Computed values

C22H22N4 (P-1) was studied in HSE06, where its calculated direct gap Eg^dir equals 4.30 eV and its calculated SOC-corrected band gap equals 4.27 eV.

PaHgBaBr6 (P-31c) was studied in r2SCAN+rVV10, where its E_f equals -1.67 eV per atom.